Computed values

Ba4Zn2SiSb3 (No. 8) was studied in r2SCAN meta-GGA, where its magnetic moment per atom equals 0.00 Bohr magnetons per atom.
KAc4AsTe4 (No. 166) was studied in r2SCAN meta-GGA, where its magnetic moment per atom equals 0.00 Bohr magnetons per atom.
Th3CN2 (Immm) was studied in GGA-PBE, where its magnetic moment per atom equals 0.00 Bohr magnetons per atom.
Within r2SCAN meta-GGA, Zr2GaGeN (No. 156) is found to have a magnetic moment per atom of 0.00 Bohr magnetons per atom.
Within r2SCAN meta-GGA, Ba2BiSbO6 (R-3) is found to have a magnetic moment per atom of 0.00 Bohr magnetons per atom.
Within r2SCAN meta-GGA, La2Os2Br (No. 187) (remark: the magnetic order is undecided) is found to have a magnetic moment per atom of 0.00 Bohr magnetons per atom.
La2ScRh3 (No. 71) was studied in r2SCAN meta-GGA, where its magnetic moment per atom equals 0.00 Bohr magnetons per atom.
Within r2SCAN meta-GGA, La3CuSiS7 (No. 173) is found to have a magnetic moment per atom of 0.00 Bohr magnetons per atom.